First-principles data

We ran r2SCAN with HSE06 band edges on a substitutional Ta impurity at the Al site in Ga3AlP4 (P-43m) (ordered phase of the alloy) and found that its zero phonon line (electron capture at charge +1) is 1.33 eV, its relaxation energy (electron capture at charge +1) is 0.11 eV and its emission width at 300 K (electron capture at charge +1) is 0.17 eV.
We ran r2SCAN on a Zn atom (bonded to 3 O; to 4 O without the defect; 1.68 Å from the defect) at an O vacancy (charge 0; the missing O was bonded to 2 In and 2 Zn; nearest metals In at 1.4 Å, Zn at 1.7 Å, In at 2.6 Å, Zn at 2.7 Å and Zn at 3.0 Å) in non-crystalline In-Zn oxide of metal composition In:Zn = 1:1 (remark: such values missed their lab check; a learned potential made the glass; it may ionize in a larger cell) and found that its quadrupole coupling C_Q of ⁶⁷Zn is 25.7 MHz and its field-gradient asymmetry η is 0.39.
We ran LAK on r2SCAN geometries on a Zn atom (bonded to 4 O; 3.68 Å from the defect) at an O vacancy (charge +2; the missing O was bonded to 2 In and 1 Zn; nearest metals In at 2.4 Å, In at 2.4 Å, Zn at 2.7 Å, Zn at 3.0 Å and Zn at 3.4 Å) in non-crystalline In-Zn oxide of metal composition In:Zn = 1:3 (remark: such values missed their lab check; a learned potential made the glass) and found that its quadrupole coupling C_Q of ⁶⁷Zn is -15.9 MHz.
When the etch step (*O)3Si(OH) + HCl(g) + H2O(g) → (*O)3SiCl + H2O(g) + H2O(g) (HCl replacing OH, with H2O as the proton's relay) on amorphous SiO2 with an OH coverage of 4.1 nm⁻² (Si site, starting Si-O bonds (Å): 1.59, 1.61, 1.64, 1.65, cell 1.45 nm²) is calculated with transition-state theory on rev-vdW-DF2//r2SCAN+rVV10 (remark: r2SCAN+rVV10 missed its lab check on barriers; a higher saddle may lie on the way; one patch of a glass that a learned potential made; one site of one small amorphous model; the products lie above the transition state; the saddle covers only a later part of the step; the surface is metastable, as it has a lower form), the log10 of the rate constant of crossing the barrier in s⁻¹ (from the adsorbed state, 25 °C) is -8.3, the log10 of the rate constant of crossing the barrier in s⁻¹ (from the adsorbed state, 250 °C) is 0.5 and the log10 of the rate constant of crossing the barrier in s⁻¹ (from the adsorbed state, 600 °C) is 5.1.
We ran transition-state theory on HSE06-D3(BJ)//r2SCAN+rVV10 with a ωB97M-V cluster correction on the etch step (*Ge)2Ge(OH)2 + HF(g) → (*Ge)GeF(OH)2 + *GeH (HF breaking the Ge-Ge back bond; once the site has reacted with 1 H2O) on Ge(111), with one H on each top Ge atom (1.25 nm² cell) (remark: r2SCAN+rVV10 missed its lab check on barriers; a higher saddle may lie on the way) and found that its log10 of the rate of crossing the barrier in s⁻¹ (from the gas at 1 Torr, per free site, 25 °C) is -20.1, its log10 of the rate of crossing the barrier in s⁻¹ (from the gas at 1 Torr, per free site, 250 °C) is -10.4, its log10 of the rate of crossing the barrier in s⁻¹ (from the gas at 1 Torr, per free site, 600 °C) is -5.1, its log10 of the rate constant of crossing the barrier in s⁻¹ (from the adsorbed state, 25 °C) is -18.3, its log10 of the rate constant of crossing the barrier in s⁻¹ (from the adsorbed state, 250 °C) is -4.9 and its log10 of the rate constant of crossing the barrier in s⁻¹ (from the adsorbed state, 600 °C) is 2.3.
When the aqueous oxidation of the Si-Si bond of Si(OH)3-SiH2SiH3 (a cluster model of silicon) by H2O2 (3 further explicit waters, etchant at 1 mol/L, multistep oxidation) is calculated with ωB97M-V/C-PCM//B3LYP-D4 (remark: this method missed its lab check; the change with temperature is unreliable), the log10 of the Eyring rate per bond in s⁻¹ (80 °C, 1 mol/L of etchant) is -5.1.
We ran r2SCAN on Ta on Al's site in Ru2Al3 (I4/mmm) (the lowest of the inequivalent sites, rich limits set by the pure elements or spontaneous vacancies, ignoring other compounds) (remark: not checked against measurements) and found that its solution energy (Ru-rich, Ta from bulk Ta) is -1.49 eV and its solution energy (Al-rich, Ta from bulk Ta) is -0.22 eV.
When the gas-phase dissociative electron attachment e⁻ + Ru(CO)4(py) → Ru(CO)4⁻ + pyridine (py: pyridine) is calculated with B2GP-PLYP-D3(BJ)//ωB97X-D3(BJ) (remark: not checked against measurements), the thermochemical threshold energy at 0 K is -0.79 eV.
When the transition state of the gas-phase protolysis RuCl2(CO)3 + N2H4 → Ru(NH2NH)Cl(CO)3 + HCl (singlet path, step 1 of 2) is calculated with ωB97X-D3(BJ), the Ru-Cl distance (bond that the reaction breaks) is 3.03 Å, the Ru-Cl Mayer bond order (bond that the reaction breaks) is 0.26, the H-N distance (bond that the reaction breaks) is 1.02 Å, the H-N Mayer bond order (bond that the reaction breaks) is 0.93, the Ru-N distance (bond that the reaction forms) is 2.10 Å and the Ru-N Mayer bond order (bond that the reaction forms) is 0.62.
We ran ωB97M-V/SMD//B3LYP-D4 on the aqueous cleavage of the Si-Ge bond of Si(OH)-Ge at a corner of a ten-atom cage cut from silicon and capped with H, as on a (111) face, with Si elsewhere (a cluster model of SiGe) by F⁻ (3 further explicit waters, etchant at 1 mol/L, associative path) (remark: this method missed its lab check; ωB97M-V's barriers for Ge and SiGe are far above those from measured etch rates) and found that its gas-phase electronic part of the Gibbs energy barrier at 25 °C is -104.3 kJ/mol, its continuum solvation part of the Gibbs energy barrier at 25 °C is 107.0 kJ/mol, its zero-point part of the Gibbs energy barrier at 25 °C is -5.0 kJ/mol, its thermal enthalpy part of the Gibbs energy barrier at 25 °C is -1.6 kJ/mol and its entropic (-TΔS) part of the Gibbs energy barrier at 25 °C is 59.6 kJ/mol.
We ran r2SCAN+rVV10 on the etch step (*Si)2(*SiH)SiH + H(g) → (*Si)(*SiH)SiH2 + *Si• (H• breaking the Si-Si back bond; biaxially strained by +2%) on Si(100)-(2×1):H with one H per dimer atom (1.23 nm² slab model) and found that its change in the cell's outward dipole (with the products adsorbed, from the surface before the step) is -0.02 e Å.
We ran LAK on r2SCAN geometries on an O atom (bonded to 1 In, 1 Ga and 1 Zn; 2.80 Å from the defect) at an O vacancy holding one H (charge +1; as H on metal; the missing O was bonded to 1 In and 2 Ga; nearest metals Ga at 1.7 Å, Ga at 2.2 Å, In at 2.3 Å, In at 3.0 Å and Zn at 3.4 Å) in amorphous In-Ga-Zn-O (In:Ga:Zn = 2:1:1) (remark: such values missed their lab check; a learned potential made the glass) and found that its quadrupole coupling C_Q of ¹⁷O is 4.37 MHz.
We ran HISS on C on O's site with added F near the interface of amorphous Al2O3 on amorphous InGaZnO4 (1.2 Å into the amorphous InGaZnO4 from interface 1) (remark: one site in one model; includes a wider rearrangement of the stack; not checked against measurements) and found that its binding energy (positive if bound) relative to a free F atom (charge +4 before and after) is 2.14 eV.
We ran ωB97X-D3(BJ) on the gas-phase oxidative addition Rh(EtCp) + HI → RhH(EtCp)I and found that its reaction entropy at 298 K and 1 bar is -163.5 J/(mol K) and its zero-point contribution to the reaction enthalpy is 12.7 kJ/mol.
When cleavage on the (111) plane of BeTe (F-43m) (cleaved between atomic layers 2.45 Å apart, one surface Be-terminated and the other Te-terminated) is calculated with r2SCAN (remark: on a k-mesh that may miss the band edges), the calculated band gap (at a rigid opening of 0.15 Å) is 2.43 eV, the calculated band gap (at a rigid opening of 0.3 Å) is 2.34 eV, the calculated band gap (at a rigid opening of 0.45 Å) is 2.19 eV, the calculated band gap (at a rigid opening of 0.6 Å) is 1.99 eV, the calculated band gap (at a rigid opening of 0.66 Å) is 1.90 eV and the calculated band gap (at a rigid opening of 0.8 Å) is 1.67 eV.
When a substitutional Ca impurity at the Si site in Si2CN4 (Aea2) (Δμ_i = 0 for all elements, relative to the elemental phases) is calculated with r2SCAN with HSE06 band edges (remark: not converged with the cell's size; not checked against measurements), the formation energy with Fermi level in mid gap is 1.95 eV and the most stable charge with Fermi level in mid gap is -2 e.